Simulation summary

Compound & Symmetry & Theory & Remark & Formation enthalpy [eV per atom] & lab value \\
\hline
27R-carborundum & - & PET-OMat-S (machine-learned potential) & - & -0.26 & SiC (3C, F-43m): formation enthalpy -62.7 kJ/mol (298 K) \\
Hf2ZrSiO8 & No. 38 & TPSS & doubtful: it includes the strain energy of another functional's geometry & -3.15 & - \\
AgAuClBr & P3m1 & GGA-PBE & doubtful: it includes the strain energy of another functional's geometry & -0.22 & - \\
Ge3C5 & No. 215 & PET-OMAD-S (machine-learned potential) & - & 0.65 & - \\
tantalum niobium molybdenum phosphide TaNbMo2P4 & No. 25 & r²SCAN & - & -0.87 & - \\
ordered In0.5Ga0.5Sb & No. 21 & r2SCAN+D4 & doubtful: it includes the strain energy of another functional's geometry & 0.01 & - \\
Mn2STe & Pm & PET-OMat-S (machine-learned potential) & doubtful: it relaxed to a cell whose proportions differ from the given one's by over 8% & -0.25 & - \\
AuB3O6 & C2 & MACE-MPA-0 (machine-learned potential) & - & -1.86 & - \\
Al3B5As8 & P3m1 & SevenNet-0 (machine-learned potential) & doubtful: it includes the strain energy of another functional's geometry & 0.12 & - \\
CoPO4 & Pnma & PBE+U & - & -2.08 & - \\
GeSiO4 & P63 & GGA-PBEsol & doubtful: it includes the strain energy of another functional's geometry & -2.16 & - \\
cadmium tin selenide CdSnSe2 & No. 129 & rSCAN & doubtful: it includes the strain energy of another functional's geometry & -0.33 & - \\
BaNiOSe & No. 63 & DFT-LDA & doubtful: it includes the strain energy of another functional's geometry & -1.51 & - \\
Ge4SiC3 & No. 156 & r²SCAN & doubtful: it includes the strain energy of another functional's geometry & 0.78 & - \\
BaSrHfTiO6 & No. 123 & MACE-MPA-0+D3(BJ) (machine-learned potential) & - & -3.47 & - \\
ZrSiC2 & No. 186 & SevenNet-l3i5+D3(BJ) (machine-learned potential) & - & 0.08 & - \\
titanium orthosilicate & No. 216 & GGA-PBEsol & doubtful: it includes the strain energy of another functional's geometry & -2.87 & - \\
rocksalt tin monoarsenide & No. 225 & DFT-LDA & - & -0.06 & - \\
ZrMoS5 & I4mm & GGA-PBEsol & - & -0.46 & - \\
ordered Sr0.5Ca0.5O & No. 187 & GGA-PBEsol & - & -2.82 & - \\
Ca2YCP & No. 123 & r²SCAN & - & -0.59 & - \\
lanthanum orthoniobate & No. 115 & r²SCAN & doubtful: it includes the strain energy of another functional's geometry & -3.11 & - \\
lanthanum yttrium nickel sulfide LaYNi2S6 & No. 123 & DFT-LDA & doubtful: it includes the strain energy of another functional's geometry & -1.12 & - \\
ordered Ta0.4Nb0.6N & No. 12 & DFT-LDA & doubtful: it includes the strain energy of another functional's geometry & -1.36 & - \\
Zr4S5Se3 & Cm & GGA-PBEsol & - & -1.48 & - \\
lead zirconium hafnium oxide Pb2ZrHfO6 & No. 99 & rSCAN & doubtful: it includes the strain energy of another functional's geometry & -2.74 & - \\
AlGa3P3As & No. 8 & PBE+D3(BJ) & doubtful: it includes the strain energy of another functional's geometry & -0.41 & - \\
B2NP & No. 38 & r2SCAN+rVV10 & - & -0.28 & - \\
trinickel silicide & No. 221 & GGA-PBEsol & - & -0.53 & formation enthalpy -149 kJ/mol (298 K) \\
lead iron tin oxide PbFe2SnO6 & No. 225 & GGA-PBEsol & - & -1.19 & - \\
PbPtS4 & P-3m1 & r2SCAN+rVV10 & doubtful: it relaxed to a cell whose proportions differ from the given one's by over 8% & -0.31 & - \\
perovskite-type rubidium niobate & No. 38 & GGA-PBEsol & - & -2.58 & - \\